Formula	Case	Method	Remark	Fermi level above the 4H-SiC VBM at which charge states -2 and -4 have equal formation energy [eV]	Fermi level above the 4H-SiC VBM at which charge states -3 and -4 have equal formation energy [eV]
C on Si's site near the interface of nitrided SiO2 on the polar faces of 4H-SiC	1.1 Å into the 4H-SiC from interface 2, the C face, (000-1), of 4H-SiC against nitrided SiO2, at a site bonded to 2 C + 2 N	TASK	one site in one model; one charge is only metastable; its depth differs with its charge; the same calculation in HSE06 missed its lab check	3.59	3.61